Calculated properties

Crystal; Space group; Theory; Remark; Result; experiment
LaBS3; Pna21; r2SCAN; -; "lattice thermal conductivity along the a axis at 300 K from the Boltzmann transport equation with r2SCAN 1.14 W m-1 K-1; b-axis lattice thermal conductivity at 300 K from the Boltzmann transport equation with r2SCAN 1.62 W m-1 K-1; lattice thermal conductivity κL in the c direction at 300 K from the phonon BTE with the r2SCAN functional 2.15 W m-1 K-1; phonon MFP at 50% of cumulative κL at 300 K from the Boltzmann transport equation with r2SCAN 33.2 nm; directionally averaged lattice thermal conductivity κl at 300 K for a monoisotopic composition (Peierls–Boltzmann equation, r2SCAN) 1.65 W m-1 K-1; four-phonon scattering fraction for heat-carrying modes at 300 K from the Boltzmann transport equation with r2SCAN 7.0 %"; -
chalcopyrite CdSnAs2; -; r2SCAN+rVV10; without scattering by electrons; "lattice thermal conductivity along the a axis at 300 K from the Boltzmann transport equation with r2SCAN 8.13 W m-1 K-1; b-axis lattice thermal conductivity at 300 K from the Boltzmann transport equation with r2SCAN 8.13 W m-1 K-1; lattice thermal conductivity κL in the c direction at 300 K from the phonon BTE with the r2SCAN functional 8.06 W m-1 K-1; directionally averaged lattice thermal conductivity κl at 300 K for a monoisotopic composition (Peierls–Boltzmann equation, r2SCAN) 8.21 W m-1 K-1; LTC in the direction of easiest heat flow at 300 K from the phonon Boltzmann equation at the r2SCAN level 8.13 W m-1 K-1"; thermal conductivity = 4 W/(m K) (chalcopyrite, 300 K)
NaLuTi2O6; Pmn21; r2SCAN; -; "lattice thermal conductivity along the a axis at 300 K from the Boltzmann transport equation with r2SCAN 3.81 W m-1 K-1; b-axis lattice thermal conductivity at 300 K from the Boltzmann transport equation with r2SCAN 3.22 W m-1 K-1; lattice thermal conductivity κL in the c direction at 300 K from the phonon BTE with the r2SCAN functional 3.33 W m-1 K-1; phonon MFP at 50% of cumulative κL at 300 K from the Boltzmann transport equation with r2SCAN 25.3 nm; directionally averaged lattice thermal conductivity κl at 300 K for a monoisotopic composition (Peierls–Boltzmann equation, r2SCAN) 3.47 W m-1 K-1; four-phonon scattering fraction for heat-carrying modes at 300 K from the Boltzmann transport equation with r2SCAN 7.8 %"; -
monoclinic CuTaO3; C2/m; r2SCAN; -; "lattice thermal conductivity along the a axis at 300 K from the Boltzmann transport equation with r2SCAN 3.58 W m-1 K-1; b-axis lattice thermal conductivity at 300 K from the Boltzmann transport equation with r2SCAN 2.56 W m-1 K-1; lattice thermal conductivity κL in the c direction at 300 K from the phonon BTE with the r2SCAN functional 3.30 W m-1 K-1; phonon MFP at 50% of cumulative κL at 300 K from the Boltzmann transport equation with r2SCAN 45.0 nm; directionally averaged lattice thermal conductivity κl at 300 K for a monoisotopic composition (Peierls–Boltzmann equation, r2SCAN) 3.14 W m-1 K-1; four-phonon scattering fraction for heat-carrying modes at 300 K from the Boltzmann transport equation with r2SCAN 15.9 %"; -
Cu2MgSiTe4; I-42m; r2SCAN+rVV10; -; "lattice thermal conductivity along the a axis at 300 K from the Boltzmann transport equation with r2SCAN 6.52 W m-1 K-1; b-axis lattice thermal conductivity at 300 K from the Boltzmann transport equation with r2SCAN 6.52 W m-1 K-1; lattice thermal conductivity κL in the c direction at 300 K from the phonon BTE with the r2SCAN functional 5.19 W m-1 K-1; phonon MFP at 50% of cumulative κL at 300 K from the Boltzmann transport equation with r2SCAN 104.3 nm; directionally averaged lattice thermal conductivity κl at 300 K for a monoisotopic composition (Peierls–Boltzmann equation, r2SCAN) 6.19 W m-1 K-1; four-phonon scattering fraction for heat-carrying modes at 300 K from the Boltzmann transport equation with r2SCAN 17.9 %"; -
hexagonal BiTeCl; P6_3mc; r2SCAN+rVV10; -; "lattice thermal conductivity along the a axis at 300 K from the Boltzmann transport equation with r2SCAN 3.33 W m-1 K-1; b-axis lattice thermal conductivity at 300 K from the Boltzmann transport equation with r2SCAN 3.33 W m-1 K-1; lattice thermal conductivity κL in the c direction at 300 K from the phonon BTE with the r2SCAN functional 0.79 W m-1 K-1; phonon MFP at 50% of cumulative κL at 300 K from the Boltzmann transport equation with r2SCAN 24.8 nm; directionally averaged lattice thermal conductivity κl at 300 K for a monoisotopic composition (Peierls–Boltzmann equation, r2SCAN) 2.50 W m-1 K-1; four-phonon scattering fraction for heat-carrying modes at 300 K from the Boltzmann transport equation with r2SCAN 13.2 %"; -
stannite Cu2ZnSiS4; -; r2SCAN; -; "lattice thermal conductivity along the a axis at 300 K from the Boltzmann transport equation with r2SCAN 8.04 W m-1 K-1; b-axis lattice thermal conductivity at 300 K from the Boltzmann transport equation with r2SCAN 8.04 W m-1 K-1; lattice thermal conductivity κL in the c direction at 300 K from the phonon BTE with the r2SCAN functional 7.02 W m-1 K-1; phonon MFP at 50% of cumulative κL at 300 K from the Boltzmann transport equation with r2SCAN 180.6 nm; directionally averaged lattice thermal conductivity κl at 300 K for a monoisotopic composition (Peierls–Boltzmann equation, r2SCAN) 7.78 W m-1 K-1; four-phonon scattering fraction for heat-carrying modes at 300 K from the Boltzmann transport equation with r2SCAN 13.0 %"; -
tetragonal AgBe2GaS4; I-42m; r2SCAN; -; "lattice thermal conductivity along the a axis at 300 K from the Boltzmann transport equation with r2SCAN 8.33 W m-1 K-1; b-axis lattice thermal conductivity at 300 K from the Boltzmann transport equation with r2SCAN 8.33 W m-1 K-1; lattice thermal conductivity κL in the c direction at 300 K from the phonon BTE with the r2SCAN functional 6.11 W m-1 K-1; phonon MFP at 50% of cumulative κL at 300 K from the Boltzmann transport equation with r2SCAN 36.6 nm; directionally averaged lattice thermal conductivity κl at 300 K for a monoisotopic composition (Peierls–Boltzmann equation, r2SCAN) 7.72 W m-1 K-1; four-phonon contribution to the total scattering rate of heat-carrying phonons at 300 K (r2SCAN) 11.3 %"; -
trigonal AlSiO3; P-31m; r2SCAN+rVV10; -; "lattice thermal conductivity along the a axis at 300 K from the Boltzmann transport equation with r2SCAN 72.29 W m-1 K-1; b-axis lattice thermal conductivity at 300 K from the Boltzmann transport equation with r2SCAN 72.29 W m-1 K-1; lattice thermal conductivity κL in the c direction at 300 K from the phonon BTE with the r2SCAN functional 47.33 W m-1 K-1; phonon MFP at 50% of cumulative κL at 300 K from the Boltzmann transport equation with r2SCAN 146.7 nm; directionally averaged lattice thermal conductivity κl at 300 K for a monoisotopic composition (Peierls–Boltzmann equation, r2SCAN) 64.34 W m-1 K-1; four-phonon scattering fraction for heat-carrying modes at 300 K from the Boltzmann transport equation with r2SCAN 1.9 %"; -
tetragonal In2GeTe; I-42d; r2SCAN+rVV10; -; "lattice thermal conductivity along the a axis at 300 K from the Boltzmann transport equation with r2SCAN 5.65 W m-1 K-1; b-axis lattice thermal conductivity at 300 K from the Boltzmann transport equation with r2SCAN 5.65 W m-1 K-1; lattice thermal conductivity κL in the c direction at 300 K from the phonon BTE with the r2SCAN functional 4.90 W m-1 K-1; phonon MFP at 50% of cumulative κL at 300 K from the Boltzmann transport equation with r2SCAN 96.5 nm; directionally averaged lattice thermal conductivity κl at 300 K for a monoisotopic composition (Peierls–Boltzmann equation, r2SCAN) 5.47 W m-1 K-1; four-phonon scattering fraction for heat-carrying modes at 300 K from the Boltzmann transport equation with r2SCAN 22.6 %"; -
CuMg2AlTe4; I-42m; r2SCAN; -; "lattice thermal conductivity along the a axis at 300 K from the Boltzmann transport equation with r2SCAN 7.26 W m-1 K-1; b-axis lattice thermal conductivity at 300 K from the Boltzmann transport equation with r2SCAN 7.26 W m-1 K-1; lattice thermal conductivity κL in the c direction at 300 K from the phonon BTE with the r2SCAN functional 6.65 W m-1 K-1; phonon MFP at 50% of cumulative κL at 300 K from the Boltzmann transport equation with r2SCAN 140.1 nm; directionally averaged lattice thermal conductivity κl at 300 K for a monoisotopic composition (Peierls–Boltzmann equation, r2SCAN) 7.23 W m-1 K-1; four-phonon scattering fraction for heat-carrying modes at 300 K from the Boltzmann transport equation with r2SCAN 18.0 %"; -
hexagonal InAlO3; P6_3/mmc; r2SCAN; -; "lattice thermal conductivity along the a axis at 300 K from the Boltzmann transport equation with r2SCAN 30.20 W m-1 K-1; b-axis lattice thermal conductivity at 300 K from the Boltzmann transport equation with r2SCAN 30.20 W m-1 K-1; lattice thermal conductivity κL in the c direction at 300 K from the phonon BTE with the r2SCAN functional 26.32 W m-1 K-1; phonon MFP at 50% of cumulative κL at 300 K from the Boltzmann transport equation with r2SCAN 102.3 nm; directionally averaged lattice thermal conductivity κl at 300 K for a monoisotopic composition (Peierls–Boltzmann equation, r2SCAN) 28.96 W m-1 K-1; four-phonon scattering fraction for heat-carrying modes at 300 K from the Boltzmann transport equation with r2SCAN 3.0 %"; -